Simulation summary

compound  space group  case  functional  remark  top optical phonon [cm⁻¹]
Mo₂B₃  Imm2  -  DFT (PBEsol)  without LO-TO splitting  815
CaF2-type PtAl₂  -  +2.4% uniaxial strain along [111], other dimensions held  SevenNet-l3i5 (machine-learned potential)  without LO-TO splitting  225